DFT results

According to r2SCAN meta-GGA, a Cr-for-Al substitution in ordered Ga0.875Al0.125As (space group F-43m) (an ordered alloy) has a Bader charge of the Cr atom (defect charge +1) of 1.03 e, a Bader charge of the Cr atom (defect charge 0) of 1.01 e and a Bader charge of the Cr atom (defect charge -1) of 0.93 e.